DFT results

Formula & Case & Functional & Remark & Length of the new Hf-Si bond in the product [Å] \\
\hline
4H-SiC(0001), with one H on each top Si atom & reaction Si-H* + Hf(NEtMe)4 → Si-Hf(NEtMe)3* + HNEtMe (Hf(NEtMe)4 = tetrakis(ethylmethylamido)hafnium), 1.56 nm² cell & r²SCAN+rVV10 & on the hexagonally stacked one of this polytype's two terraces & 2.93 \\